First-principles data

| crystal | space group | theory | lattice constant a [Å] | lattice constant b [Å] | lattice constant c [Å] |
|---|---|---|---|---|---|
| monoclinic Be12Ti | No. 12 | r²SCAN | 8.420 | 7.324 | 4.153 |